DFT results

Within r²SCAN, YSc4GaN6 (space group Cm) is found to have a calculated minimum direct band gap of 0.850 eV.

vacancy-ordered double perovskite Cs2TeCl6 (space group Fm-3m) was studied in r²SCANh, where its calculated minimum direct band gap equals 3.641 eV.

orthorhombic ordered Sn0.5Si0.5O2 (space group Cmmm) (-0.75% biaxial strain in the (001) plane) was studied in mBJ, where its calculated minimum direct band gap equals 3.731 eV.

Within GLLB-SC, trigonal Al2GaP3 (space group P3m1) (on the lattice of GaAl2As3) is found to have a calculated minimum direct band gap of 2.295 eV.